crystal  space group  method  result  experiment
rhombohedral TeSe2  R-3m  HSE06  optical dielectric constant 15.9; refractive index 3.98; optical anisotropy Δn 1.983; normal-incidence reflectance below the band gap 0.358; clamped-ion polarisability 18.2 Å³ per formula unit  -
monoclinic Ba2BiNbO6  C2/m  r²SCAN  optical dielectric constant 5.47; refractive index 2.34; optical anisotropy Δn 0.015; normal-incidence reflectance below the band gap 0.161; clamped-ion polarisability 22.5 Å³ per formula unit; highest polar LO phonon frequency 648 cm⁻¹  -
BaGa2O(BO3)2  R32  HSE06  optical dielectric constant 2.48; refractive index 1.57; optical anisotropy Δn 0.040; normal-incidence reflectance below the band gap 0.050; clamped-ion polarisability 14.8 Å³ per formula unit  -
LiSmP4O12  C2/c  r²SCAN  optical dielectric constant 2.61; ionic part of the relative permittivity 3.47; refractive index 1.61; optical anisotropy Δn 0.015; normal-incidence reflectance below the band gap 0.055; clamped-ion polarisability 18.8 Å³ per formula unit  -
Y2Mn3Sb3O14  C2/m  HSE06  optical dielectric constant 4.03; refractive index 2.01; optical anisotropy Δn 0.061; normal-incidence reflectance below the band gap 0.112; clamped-ion polarisability 31.7 Å³ per formula unit  -
FeSO3  Pnma  r²SCAN+U and HSE06  optical dielectric constant 3.49; ionic part of the relative permittivity 5.87; refractive index 1.87; optical anisotropy Δn 0.130; normal-incidence reflectance below the band gap 0.092; clamped-ion polarisability 6.13 Å³ per formula unit  -
Sr3Ti2MoO9  C2/m  r²SCAN+U and PBEsol+U  optical dielectric constant 7.07; ionic part of the relative permittivity 70.5; refractive index 2.66; optical anisotropy Δn 0.035; normal-incidence reflectance below the band gap 0.205; clamped-ion polarisability 29.5 Å³ per formula unit  -
cubic Sr2ScRuO6  Fm-3m  HSE06  optical dielectric constant 5.20; refractive index 2.28; optical anisotropy Δn 0.000; normal-incidence reflectance below the band gap 0.152; clamped-ion polarisability 17.7 Å³ per formula unit  -
Cu2MnSiS4  Pmn21  r²SCAN and PBEsol+U  optical dielectric constant 7.40; ionic part of the relative permittivity 1.98; refractive index 2.72; optical anisotropy Δn 0.099; normal-incidence reflectance below the band gap 0.214; clamped-ion polarisability 23.9 Å³ per formula unit  -
alpha-quartz BeF2  P3_121  HSE06  optical dielectric constant 1.78; refractive index 1.33; optical anisotropy Δn 0.003; normal-incidence reflectance below the band gap 0.020; clamped-ion polarisability 1.60 Å³ per formula unit  BeF2 (amorphous): refractive index 1.3 (at 1-1.5 um wavelength)
monoclinic CaV2O4  P2_1/c  HSE06  optical dielectric constant 4.69; refractive index 2.17; optical anisotropy Δn 0.083; normal-incidence reflectance below the band gap 0.136; clamped-ion polarisability 9.76 Å³ per formula unit  -
orthorhombic Ba2CuO3  Immm  PBEsol+U  optical dielectric constant 8.49; ionic part of the relative permittivity 11.3; refractive index 2.91; optical anisotropy Δn 1.800; normal-incidence reflectance below the band gap 0.239; clamped-ion polarisability 17.0 Å³ per formula unit  -
orthorhombic C6H4Cl2N2Ni  Pnma  HSE06  optical dielectric constant 2.91; refractive index 1.71; optical anisotropy Δn 0.216; normal-incidence reflectance below the band gap 0.068; clamped-ion polarisability 17.7 Å³ per formula unit  -
monoclinic KLaGeS4  P2_1  r²SCAN and r²SCAN+rVV10  optical dielectric constant 4.54; ionic part of the relative permittivity 5.82; refractive index 2.13; optical anisotropy Δn 0.272; normal-incidence reflectance below the band gap 0.131; clamped-ion polarisability 23.7 Å³ per formula unit  -
monoclinic AlW2MoO8  P2/c  r²SCAN+U and HSE06  optical dielectric constant 6.11; ionic part of the relative permittivity 12.1; refractive index 2.47; optical anisotropy Δn 0.156; normal-incidence reflectance below the band gap 0.180; clamped-ion polarisability 19.5 Å³ per formula unit  -
tetragonal MgSnO3  I4/mcm  HSE06  optical dielectric constant 3.64; refractive index 1.91; optical anisotropy Δn 0.011; normal-incidence reflectance below the band gap 0.097; clamped-ion polarisability 6.58 Å³ per formula unit  -
triclinic Na2CaP2O7  P-1  HSE06  optical dielectric constant 2.34; refractive index 1.53; optical anisotropy Δn 0.021; normal-incidence reflectance below the band gap 0.044; clamped-ion polarisability 11.6 Å³ per formula unit  -
Mg4ZnO5  C2/m  r²SCAN  optical dielectric constant 3.28; ionic part of the relative permittivity 8.50; refractive index 1.81; optical anisotropy Δn 0.006; normal-incidence reflectance below the band gap 0.083; clamped-ion polarisability 9.67 Å³ per formula unit  -
orthorhombic CaRuO4  Pbcn  HSE06  optical dielectric constant 4.58; refractive index 2.14; optical anisotropy Δn 0.294; normal-incidence reflectance below the band gap 0.132; clamped-ion polarisability 10.3 Å³ per formula unit  -
rhombohedral Nb2Ru3Ge2  R3m  HSE06  optical dielectric constant 23.3; refractive index 4.82; optical anisotropy Δn 0.105; normal-incidence reflectance below the band gap 0.431; clamped-ion polarisability 23.3 Å³ per formula unit  -
La2MoO6  C2/c  HSE06  optical dielectric constant 4.09; refractive index 2.02; optical anisotropy Δn 0.065; normal-incidence reflectance below the band gap 0.114; clamped-ion polarisability 16.1 Å³ per formula unit  -
rhombohedral SrZn3(CO3)4  R32  HSE06  optical dielectric constant 2.90; refractive index 1.70; optical anisotropy Δn 0.185; normal-incidence reflectance below the band gap 0.067; clamped-ion polarisability 19.5 Å³ per formula unit  -
monoclinic K3Lu(PO4)2  P2_1/m  HSE06  optical dielectric constant 2.55; refractive index 1.60; optical anisotropy Δn 0.037; normal-incidence reflectance below the band gap 0.053; clamped-ion polarisability 16.4 Å³ per formula unit  -
orthorhombic SrCuScSe2S  Cmcm  r²SCAN  optical dielectric constant 7.57; ionic part of the relative permittivity 10.4; refractive index 2.75; optical anisotropy Δn 0.243; normal-incidence reflectance below the band gap 0.218; clamped-ion polarisability 21.2 Å³ per formula unit  -